DFT results

With transition-state theory on PBEsol with r²SCAN+rVV10's prefactor, we obtain for a single Cu adatom on Cu(111) with the in-plane lattice expanded by 3% in both directions (remark: not checked against measurements; only a scale, as the barrier is under 3 kT) an adatom hop rate per path along the easy diffusion direction at 25 °C of 1.6e+11 s⁻¹, an adatom hop rate per path along the easy diffusion direction at 100 °C of 2.7e+11 s⁻¹, an adatom hop rate per path along the easy diffusion direction at 250 °C of 4.8e+11 s⁻¹ and an adatom hop rate per path along the easy diffusion direction at 400 °C of 6.7e+11 s⁻¹.
With transition-state theory on r²SCAN+rVV10, we obtain for a single adatom of Cu on the Ru(0001) substrate capped with one pseudomorphic W layer (remark: not checked against measurements; the added element's arrangement is assumed; only a scale, as the barrier is under 3 kT) an adatom hop rate per path along the easy diffusion direction at 100 °C of 1.2e+11 s⁻¹, an adatom hop rate per path along the easy diffusion direction at 250 °C of 2.7e+11 s⁻¹ and an adatom hop rate per path along the easy diffusion direction at 400 °C of 4.1e+11 s⁻¹.
Calculations on a single adatom of Ru on Mo(110) with one quarter of its top-layer sites taken by Cr with transition-state theory on RPBE with PBEsol's prefactor (remark: not checked against measurements; the added element's arrangement is assumed) yield an adatom hop rate per path along the easy diffusion direction at 25 °C of 0.0057 s⁻¹, an adatom hop rate per path along the easy diffusion direction at 100 °C of 4.8 s⁻¹, an adatom hop rate per path along the easy diffusion direction at 250 °C of 10000 s⁻¹ and an adatom hop rate per path along the easy diffusion direction at 400 °C of 740000 s⁻¹.